We ran PBE on triclinic Cs5MnS3I [P1] and found that its ρ_calc is 3.25 g cm⁻³, its decomposition energy ΔE_d (compound minus competing phases) is 91 meV atom⁻¹ and its crystal binding energy relative to isolated atoms is 2.84 eV/atom.
In the lab, VSe (P63/mmc) shows a Curie-Weiss temperature of -2570 K (NiAs type (B8_1), Curie-Weiss fit above 163 K, susceptibility). When hexagonal vanadium(II) selenide [P63/mmc] is calculated with r2SCAN linear response, the Weiss temperature from linear-response exchange parameters is -544 K.